{"formula": "a-Si0.59B0.41O0.684N0.741", "xc": "r²SCAN+rVV10", "remark": "a learned potential made the glass", "mass density (ρ) [g/cc]": 2.398, "Young's modulus of elasticity [GPa]": 119, "cation coordination number (mean)": 3.54, "average bond distance [angstrom]": 1.602, "formation energy [eV per atom]": -1.77}
{"formula": "a-(SiO2)0.7(SrO)0.3", "xc": "a learned potential", "mass density (ρ) [g/cc]": 2.983, "atomic density (N) [atoms/nm³]": 66.31, "mean coordination number (CN) of cations": 4.81}
{"formula": "a-(ZnO)0.479(SiO2)0.298(SnO2)0.16(Al2O3)0.064", "xc": "r²SCAN+rVV10", "remark": "a learned potential made the glass", "mass density (ρ) [g/cc]": 4.474, "Young's modulus of elasticity [GPa]": 99.6, "cation coordination number (mean)": 4.49, "average bond distance [angstrom]": 1.896, "formation energy [eV per atom]": -2.26}
{"formula": "a-(SiO2)0.674(CaO)0.221(La2O3)0.105", "xc": "r²SCAN+rVV10", "remark": "a learned potential made the glass", "mass density (ρ) [g/cc]": 3.440, "Young's modulus of elasticity [GPa]": 68.9, "cation coordination number (mean)": 5.05, "average bond distance [angstrom]": 2.057, "formation energy [eV per atom]": -3.23}
{"formula": "a-La0.72Hf0.23Zr0.05O1.133N0.338", "xc": "r²SCAN+rVV10", "remark": "a learned potential made the glass", "mass density (ρ) [g/cc]": 6.776, "Young's modulus of elasticity [GPa]": 79.7, "cation coordination number (mean)": 5.94, "average bond distance [angstrom]": 2.380, "formation energy [eV per atom]": -3.16}
{"formula": "a-(In2O3)0.399(ZnO)0.364(SnO2)0.154(WO3)0.084", "xc": "r²SCAN+rVV10", "remark": "a learned potential made the glass", "mass density (ρ) [g/cc]": 6.668, "Young's modulus of elasticity [GPa]": 105, "cation coordination number (mean)": 5.37, "average bond distance [angstrom]": 2.097, "formation energy [eV per atom]": -1.78}
{"formula": "a-(Al2O3)0.37(SiO2)0.63", "xc": "r²SCAN+rVV10", "remark": "a learned potential made the glass", "mass density (ρ) [g/cc]": 2.673, "Young's modulus of elasticity [GPa]": 95.4, "cation coordination number (mean)": 4.20, "average bond distance [angstrom]": 1.722, "formation energy [eV per atom]": -3.05}
{"formula": "a-(SiO2)0.684(Al2O3)0.197(Y2O3)0.118", "xc": "r²SCAN+rVV10", "remark": "a learned potential made the glass", "mass density (ρ) [g/cc]": 3.167, "Young's modulus of elasticity [GPa]": 97.0, "cation coordination number (mean)": 4.61, "average bond distance [angstrom]": 1.866, "formation energy [eV per atom]": -3.19}
{"formula": "amorphous Hf61Si17Nb15Ta7 oxide", "xc": "r²SCAN+rVV10", "remark": "a learned potential made the glass", "mass density (ρ) [g/cc]": 7.326, "Young's modulus of elasticity [GPa]": 115, "cation coordination number (mean)": 5.77, "average bond distance [angstrom]": 2.019, "formation energy [eV per atom]": -3.38}
{"formula": "amorphous Ge29Te41S23Se7", "xc": "r²SCAN+rVV10", "remark": "a learned potential made the glass", "mass density (ρ) [g/cc]": 4.534, "Young's modulus of elasticity [GPa]": 21.0, "average number of nearest neighbors per atom": 2.60, "average bond distance [angstrom]": 2.489, "formation energy [eV per atom]": -0.0842}
{"formula": "a-(GeO2)0.532(BaO)0.404(Nb2O5)0.064", "xc": "r²SCAN+rVV10", "remark": "a learned potential made the glass", "mass density (ρ) [g/cc]": 4.756, "Young's modulus of elasticity [GPa]": 45.6, "cation coordination number (mean)": 5.59, "average bond distance [angstrom]": 2.314, "formation energy [eV per atom]": -2.45}
{"formula": "amorphous Al57Ba22Ti21 oxide", "xc": "r²SCAN+rVV10", "remark": "a learned potential made the glass", "mass density (ρ) [g/cc]": 3.848, "Young's modulus of elasticity [GPa]": 84.0, "cation coordination number (mean)": 5.21, "average bond distance [angstrom]": 2.151, "formation energy [eV per atom]": -3.28}